Simulation summary

DFT (r2SCAN) run on rock salt lead(II) selenide (Fm-3m, No. 225) finished: cell length a = 6.179 Å, crystallographic density D_x = 8.059 g/cm³, mean nearest-neighbour distance = 3.089 Å, distance from selenium to the closest atom in its first coordination shell = 3.089 Å, longest Se bond length in the first coordination shell = 3.089 Å [lab value: a = 6.125 Å (cubic), density 8.285 g/cm³ (halite type, X-ray density)]
DFT-PBEsol run on InBSb2 (R3m, No. 160) finished: cell volume per atom = 26 Å³ per atom
DFT-PBEsol run on IrAgCuIn (Pmmm, No. 47), -1.5% biaxial strain in the (001) plane (remark: doubtful) finished: average of the two in-plane principal stresses (tension taken as positive) = -4.144 GPa
PBE+D3(BJ) run on orthorhombic tridymite (silicon dioxide) (C2221, No. 20) (remark: doubtful) finished: harmonic mean of the directional hole effective masses = 2.418 m_0
DFT (r2SCAN) run on platinum monosulfide (PtS), two-dimensional structure (remark: without LO-TO splitting) finished: highest optical phonon frequency at Γ = 325 cm⁻¹
DFT-PBEsol run on Pb6TeS2Se3 (Cm, No. 8) finished: cell volume per atom = 29 Å³ per atom
DFT-PBEsol run on CdPb3Te4 (Pm-3m), +2.4% biaxial strain in the (001) plane finished: cell volume per atom = 33 Å³ per atom
AM05 run on rhombohedral gallium trifluoride finished: electron band mass = 0.50 m_0
PET-OMat-S (machine-learned potential) run on SnPb2SeTe2 (P-3m1, No. 164) finished: elastic constant C44 = 34.20 GPa, VRH Poisson's ratio = 0.290, polycrystalline longitudinal sound velocity = 3.041 km s⁻¹, speed of sound (shear waves, polycrystal) = 1.655 km s⁻¹, Θ_D (elastic) = 171.7 K
HSE06@PBE run on BaB2ZrO6 (R-3, No. 148), -3% biaxial strain in the (0001) plane finished: calculated bandgap = 6.8 eV
DFT-PBEsol run on CoNiGeSi (P4mm, No. 99), -1.5% biaxial strain in the (100) plane finished: cell volume per atom = 12 Å³ per atom
DFT (LDA) run on Sn3PtSe8 (P-3m1, No. 164) (remark: doubtful: it includes the strain energy of another functional's geometry) finished: heat of formation = -0.3 eV per atom